{"formula": "NbCo intermetallic", "sg": "#63", "xc": "DFT-r2SCAN", "net moment [μB/atom]": 0.00}
{"formula": "lanthanum cobalt silicide (La3Co2Si4)", "sg": "#12", "xc": "DFT-r2SCAN", "mean Bader charge (La) [e]": 1.34, "mean Bader charge (Co) [e]": -0.64, "mean Bader charge (Si) [e]": -0.69}